DFT-PBEsol predicts that a (112̄0)-oriented EuGaAl₂As surface in P3m1 (8.5 Å film) (remark: doubtful) has an average DOS within approximately ±0.2 eV of the Fermi level of 0.513 states/eV per atom and a spin polarization around the Fermi energy of 75.39 %.

DFT-PBEsol predicts that a (010)-oriented TaW surface in Cmme (9.2 Å film) has an average DOS within approximately ±0.2 eV of the Fermi level of 0.774 states/eV per atom.

DFT-PBE predicts that a (112̄0)-oriented α-Ta₂C surface in P3̄m1 (6.2 Å film) has an average DOS within approximately ±0.2 eV of the Fermi level of 0.942 states/eV per atom.

DFT-PBEsol predicts that the (100) surface of MnCoAs in P4/nmm (3.6 Å film) has an average DOS within approximately ±0.2 eV of the Fermi level of 1.153 states/eV per atom, a spin polarization around the Fermi energy of -51.69 % and a largest on-site spin moment of 3.075 μB.

WC+SOC gives a (100)-oriented FeB-type YPt surface (10.4 Å film) an average DOS within approximately ±0.2 eV of the Fermi level of 0.647 states/eV per atom.

RPBE gives a (100)-oriented VCoSi surface in Pnma (11.8 Å film) an average DOS within approximately ±0.2 eV of the Fermi level of 0.711 states/eV per atom.

r2SCAN+rVV10 predicts that a (010)-oriented orthorhombic Cu₂GeSe₃ surface (17.8 Å film) (remark: doubtful) has an average DOS within approximately ±0.2 eV of the Fermi level of 0.134 states/eV per atom.

DFT-PBE predicts that TaMn₂Al in Fm3̄m has an average DOS within approximately ±0.2 eV of the Fermi level of 0.733 states/eV per atom, a mean Fermi speed of 2.352 10⁵ m/s, a spin polarization around the Fermi energy of -98.64 % and a largest on-site spin moment of 1.260 μB.

DFT-PBE gives a (100)-oriented WMoSi₄ surface in C2/m (3.9 Å film) an average DOS within approximately ±0.2 eV of the Fermi level of 1.130 states/eV per atom.

DFT (r2SCAN) gives a (100)-oriented slab of TiSi (about 11 Å thick, with Hf for the outermost Ti) (remark: doubtful) an average DOS within approximately ±0.2 eV of the Fermi level of 0.481 states/eV per atom.

DFT-PBEsol gives a (0001)-oriented hcp Au surface in P6₃/mmc (7.3 Å film) an average DOS within approximately ±0.2 eV of the Fermi level of 0.323 states/eV per atom.

DFT-PBE gives a (101̄0)-oriented Nb₂CN surface in R3̄m (3.6 Å film) an average DOS within approximately ±0.2 eV of the Fermi level of 0.480 states/eV per atom.

PBEsol+D3 gives a (100)-oriented Al₂Cu surface in C2/m (20.1 Å film) an average DOS within approximately ±0.2 eV of the Fermi level of 0.336 states/eV per atom.

PW91 gives a (001)-oriented TiN surface (8.5 Å film) an average DOS within approximately ±0.2 eV of the Fermi level of 0.574 states/eV per atom.

DFT-PBE gives Al an average DOS within approximately ±0.2 eV of the Fermi level of 0.391 states/eV per atom and a mean Fermi speed of 14.92 10⁵ m/s.

DFT (r2SCAN) predicts that a sheet of TiS2 in P-3m1 (5 layers) has an average DOS within approximately ±0.2 eV of the Fermi level of 0.086 states/eV per atom.

vdW-DF predicts that a (001)-oriented PdNi₂ surface in C2/c (6.3 Å film) has an average DOS within approximately ±0.2 eV of the Fermi level of 1.781 states/eV per atom, a spin polarization around the Fermi energy of -83.88 % and a largest on-site spin moment of 0.793 μB.

DFT-PBE gives the (111) surface of Ta3Cu in Pm-3m (7.0 Å film) an average DOS within approximately ±0.2 eV of the Fermi level of 1.031 states/eV per atom.

DFT (LDA) predicts that a (111)-oriented surface of purple plague (AuAl₂) in Fm3̄m (13.9 Å film) has an average DOS within approximately ±0.2 eV of the Fermi level of 0.428 states/eV per atom.

DFT-PBE predicts that a (110)-oriented MoC surface in F4̄3m (14.8 Å film) has an average DOS within approximately ±0.2 eV of the Fermi level of 0.599 states/eV per atom.

DFT-PBEsol gives a (110)-oriented TiMoN surface in I4₁md (5.9 Å film) an average DOS within approximately ±0.2 eV of the Fermi level of 0.949 states/eV per atom.

DFT-PBEsol predicts that the (010) surface of Ta3Nb2C5 in Immm (4.4 Å film) has an average DOS within approximately ±0.2 eV of the Fermi level of 0.328 states/eV per atom.

DFT-PBE gives a (111)-oriented NaTl-type LiZn surface (3.6 Å film) an average DOS within approximately ±0.2 eV of the Fermi level of 0.505 states/eV per atom.

optB88-vdW predicts that a (010)-oriented TiNb₂CN₂ surface in Imm2 (6.5 Å film) has an average DOS within approximately ±0.2 eV of the Fermi level of 0.397 states/eV per atom.

WC predicts that CaF2-type CoSi₂ has an average DOS within approximately ±0.2 eV of the Fermi level of 0.339 states/eV per atom and a mean Fermi speed of 7.523 10⁵ m/s.

DFT (LDA) gives a (111)-oriented Ag₃Pt surface in Pm3̄m (6.9 Å film) (remark: doubtful) an average DOS within approximately ±0.2 eV of the Fermi level of 0.181 states/eV per atom.

optB88-vdW predicts that WHfSe₄ in Cm has an average DOS within approximately ±0.2 eV of the Fermi level of 0.586 states/eV per atom.

DFT-PBEsol predicts that YNi₂B₂C in I4/mmm has an average DOS within approximately ±0.2 eV of the Fermi level of 0.468 states/eV per atom.

DFT (LDA) predicts that a (112̄0)-oriented MoSiC₂ surface in P3m1 (6.2 Å film) has an average DOS within approximately ±0.2 eV of the Fermi level of 0.340 states/eV per atom.

DFT-PBE predicts that the (10-10) surface of NbMo2 in P-3m1 (13.1 Å film) (remark: doubtful: the cells may differ in a second way, such as a distortion that only some of them made, so their differences needn't come from the stated change) has an average DOS within approximately ±0.2 eV of the Fermi level of 0.901 states/eV per atom.

DFT-PBEsol gives the (001) surface of Ni in Fm-3m (5.2 Å film) an average DOS within approximately ±0.2 eV of the Fermi level of 1.635 states/eV per atom, a spin polarization around the Fermi energy of -77.80 % and a largest on-site spin moment of 0.742 μB.

PBE+D3(BJ) gives a freestanding sheet of VSSe in P3m1 (3 layers) an average DOS within approximately ±0.2 eV of the Fermi level of 0.758 states/eV per atom.